DFT results

crystal	space group	case	theory	remark	result
interstitial H in amorphous In-Ga oxide (In:Ga = 1:1)	-	charge -1, with H bonded to Ga at 1.55 Å, In at 1.92 Å, and 2.26 Å from the nearest O	DFT (r2SCAN)	a learned potential made the glass; this method's wavenumbers just missed their lab check	highest harmonic wavenumber of H 2116 cm^-1; net charge on H by Bader partitioning -0.43 e
low-density amorphous InGaZnO4 (5.53 g/cm³)	-	O atom (neighbours Zn at 1.91 Å (which has 4 O), Zn at 1.91 Å (4 O), In at 2.06 Å (4 O); H at 2.27 Å; 2.27 Å from the defect) at interstitial H (charge 0; as H on metal; nearest metals Zn at 1.7 Å, In at 2.4 Å, Zn at 2.7 Å, Zn at 3.0 Å and Zn at 3.8 Å)	HSE06 on r²SCAN geometries	a learned potential made the glass; the structure isn't a minimum in HSE06; this form is never the stable one in HSE06	¹⁷O isotropic hyperfine coupling constant -43.0 MHz; principal ¹⁷O hyperfine coupling constant of smallest magnitude -25.1 MHz; intermediate-magnitude ¹⁷O A-tensor principal component -26.4 MHz; principal value of A(¹⁷O) with the largest magnitude -77.3 MHz
α-quartz SiO2	P3221	Ge on Si's site next to interstitial O, charge +2, spin 1, about C1 symmetry, nucleus: O with 2 Si at 1.62 Å, 2.93 Å from the atom with the most spin	hybrid DFT (HSE06)	-	¹⁷O principal hyperfine coupling constant (smallest in magnitude) -0.68 MHz; ¹⁷O principal hyperfine coupling constant (middle by magnitude) -0.73 MHz; principal component of A(¹⁷O) with the largest absolute value -3.17 MHz; core-polarization contribution to the ¹⁷O isotropic hyperfine coupling constant 0.43 MHz
amorphous HfO2 with 6.7 OH per 100 Å² of surface	-	HfCl4 adsorbed, supercell area of 1.19 nm²	r²SCAN+rVV10	not checked against measurements; one patch of a glass that a learned potential made	E_ads of the molecule (negative = bound) -2.85 eV
(2×1)-reconstructed Si(100) surface with each dimer atom capped by a single I	-	etch step (*Si)2(*SiI)SiI + I2(g) → (*Si)(*SiI)SiI2 + *SiI (I2 breaking the Si-Si back bond), in-plane cell area of 1.18 nm²	RPBE//r²SCAN+rVV10	r2SCAN+rVV10 missed its lab check on barriers; a higher saddle may lie on the way; a lower path may exist; includes the strain of a crowded layer	ΔE‡ relative to the adsorbed reactants 3.95 eV; transition-state energy relative to the separated reactants 3.97 eV; reverse barrier from an intermediate 0.53 eV
amorphous Si3N4 with 4.3 NH2 and 4.3 NH per nm²	-	full inhibitor layer of trichloro(propyl)silane (bound by Si(nPr)Cl3 + H* → SiC3H7Cl2* + HCl), 1.16 nm² cell, 2.6 molecules per nm²	ωB97M-V//r²SCAN+rVV10	r2SCAN+rVV10 missed its lab check on layers' densities and losses; one patch of a glass that a learned potential made; sensitive to the site; the slab has a lower form	layer-averaged reaction energy per molecule -0.42 eV; reaction energy for returning the most weakly bound molecule to the layer -0.30 eV
gaseous TaBr	-	-	PBE0-D3(BJ)	spin-orbit coupling is treated only roughly; a ground state's spin is unsure	energy of the quintet relative to the triplet -14.5 kJ/mol; triplet → BS singlet spin-state energy ΔE 26.0 kJ/mol
bare Rh(111)	-	Br atom (bonded to 3 Rh of the surface) of adsorbed atomic Br, coverage 1.01 per nm²	r²SCAN on r²SCAN+rVV10 geometries	-	Q_Bader of Br (ground state) -0.27 e; Q_Bader of Br (final state, incl. core-hole charge) 0.07 e; adsorbate's uptake of Bader electrons in response to core ionisation (overstates the charge transfer) 0.66